Q: What does HSE06 ΔSCF on r²SCAN+rVV10 geometries give for a surface Zr atom (bonded to 6 O, and to Cl of the adsorbate; 1.3 Å below the adsorbate-free surface's top heavy atom; one of 4 alike) beside reacted Si2Cl6 (split into Cl4Si2 (on O and Zr) and 2 × Cl (on Zr)) on bare m-ZrO2(-111) surface (coverage 0.75 per nm²) (remark: its lab check passed, but had no case like this; its calibration, in a metal, may not carry over; other products may be lower; less sure for a transition metal in a compound)?
A: The core-level Zr 3d5/2 binding energy (from the vacuum level of the adsorbate-free surface, calibrated to one measured line) is 186.75 eV.